Computed values

## TiSi2 (Fddd), stoichiometric crystal, with a the shortest axis and c the longest
RPBE + transition-state theory with r²SCAN vibrations results
remark: the same calculation in r2SCAN missed its lab check on diffusion in compounds; leaves out a mechanism that could be faster; a lower path may exist
Arrhenius activation energy at 300 °C of the net-transport (not tracer) diffusivity of Si (along a): 2.38 eV
log10 of the net-transport (not tracer) diffusivity of Si in cm²/s at 100 °C (along a): -33.4
log10 of the net-transport (not tracer) diffusivity of Si in cm²/s at 300 °C (along a): -22.2
log10 of the net-transport (not tracer) diffusivity of Si in cm²/s at 400 °C (along a): -19.1

## orthorhombic HfSi (Pnma), Hf-rich by 0.2 at.%
RPBE + transition-state theory with r²SCAN vibrations results
remark: the same calculation in r2SCAN missed its lab check on diffusion in compounds; a lower path may exist
Arrhenius activation energy at 300 °C of the net-transport (not tracer) diffusivity of Si (along a): 3.16 eV
log10 of the net-transport (not tracer) diffusivity of Si in cm²/s at 100 °C (along a): -46.0
log10 of the net-transport (not tracer) diffusivity of Si in cm²/s at 300 °C (along a): -31.1
log10 of the net-transport (not tracer) diffusivity of Si in cm²/s at 400 °C (along a): -27.0

## orthorhombic YSi (Cmcm), ideal stoichiometry
RPBE + transition-state theory with r²SCAN vibrations results
remark: the same calculation in r2SCAN missed its lab check on diffusion in compounds; a lower path may exist
Arrhenius activation energy at 300 °C of the net-transport (not tracer) diffusivity of Si (along b): 4.14 eV
log10 of the net-transport (not tracer) diffusivity of Si in cm²/s at 100 °C (along b): -55.2
log10 of the net-transport (not tracer) diffusivity of Si in cm²/s at 300 °C (along b): -35.7
log10 of the net-transport (not tracer) diffusivity of Si in cm²/s at 400 °C (along b): -30.3

## orthorhombic PdSi (Pnma), ideal stoichiometry
PBEsol + transition-state theory with r²SCAN vibrations results
remark: the same calculation in r2SCAN missed its lab check on diffusion in compounds; a lower path may exist
Arrhenius activation energy at 300 °C of the net-transport (not tracer) diffusivity of Si (along b): 1.91 eV
log10 of the net-transport (not tracer) diffusivity of Si in cm²/s at 100 °C (along b): -27.8
log10 of the net-transport (not tracer) diffusivity of Si in cm²/s at 300 °C (along b): -18.8
log10 of the net-transport (not tracer) diffusivity of Si in cm²/s at 400 °C (along b): -16.3

## IrSi (Pnma), 0.2 at.% excess Si
r²SCAN + transition-state theory with r²SCAN vibrations results
remark: this method missed its lab check on diffusion in compounds; the perfect crystal would probably distort at 0 K; a lower path may exist; the crystal distorts easily, so it may depend on the cell; may not be converged with the cell's size
Arrhenius activation energy at 300 °C of the net-transport (not tracer) diffusivity of Si (along a): 2.69 eV
log10 of the net-transport (not tracer) diffusivity of Si in cm²/s at 100 °C (along a): -38.1
log10 of the net-transport (not tracer) diffusivity of Si in cm²/s at 300 °C (along a): -25.4
log10 of the net-transport (not tracer) diffusivity of Si in cm²/s at 400 °C (along a): -21.9
prefactor of the net-transport (not tracer) diffusivity of Si (along a): 0.02 cm²/s
activation volume of the net-transport (not tracer) diffusivity of Si (along a): 0.31 atomic volumes

## orthorhombic NiSi (Pnma), ideal stoichiometry
RPBE + transition-state theory with r²SCAN vibrations results
remark: the same calculation in r2SCAN missed its lab check on diffusion in compounds; a lower path may exist
Arrhenius activation energy at 300 °C of the net-transport (not tracer) diffusivity of Si (along b): 2.16 eV
log10 of the net-transport (not tracer) diffusivity of Si in cm²/s at 100 °C (along b): -31.5
log10 of the net-transport (not tracer) diffusivity of Si in cm²/s at 300 °C (along b): -21.3
log10 of the net-transport (not tracer) diffusivity of Si in cm²/s at 400 °C (along b): -18.5

## orthorhombic HfSi2 (Cmcm), ideal stoichiometry
RPBE + transition-state theory with r²SCAN vibrations results
remark: the same calculation in r2SCAN missed its lab check on diffusion in compounds; a lower path may exist
Arrhenius activation energy at 300 °C of the net-transport (not tracer) diffusivity of Si (along a): 1.93 eV
log10 of the net-transport (not tracer) diffusivity of Si in cm²/s at 100 °C (along a): -27.6
log10 of the net-transport (not tracer) diffusivity of Si in cm²/s at 300 °C (along a): -18.5
log10 of the net-transport (not tracer) diffusivity of Si in cm²/s at 400 °C (along a): -16.0

## Hf2Si (I4/mcm), stoichiometric crystal
PBEsol + transition-state theory with r²SCAN vibrations results
remark: the same calculation in r2SCAN missed its lab check on diffusion in compounds; a lower path may exist
Arrhenius activation energy at 300 °C of the net-transport (not tracer) diffusivity of Si (along c): 4.22 eV
log10 of the net-transport (not tracer) diffusivity of Si in cm²/s at 100 °C (along c): -57.0
log10 of the net-transport (not tracer) diffusivity of Si in cm²/s at 300 °C (along c): -37.1
log10 of the net-transport (not tracer) diffusivity of Si in cm²/s at 400 °C (along c): -31.6